| Formula | Space group | Functional | Mean distance d_avg of the 8 nearest atoms from the Ti site [angstrom] |
|---|---|---|---|
| TaTiMo2 | C2/m, No. 12 | r2SCAN meta-GGA | 2.767 |